First-principles data

| formula | symmetry | method | density of states N(E) averaged over approximately E_F ± 0.2 eV [states/eV per atom] |
|---|---|---|---|
| orthorhombic ZrTeSe5 | Amm2 | DFT-PBEsol | 0.451 |